At the r²SCAN level, Hf3Re2Tl (P4/mmm) shows an average Bader charge of Hf of 1.45 e, an average Bader charge of Re of -1.68 e and an average Bader charge of Tl of -0.99 e.
According to HSE06, Ba2BiFeO6 (Fm-3m) has a computed smallest direct gap of 1.12 eV and a bandgap calculated with spin–orbit coupling (SOC) of 1.15 eV.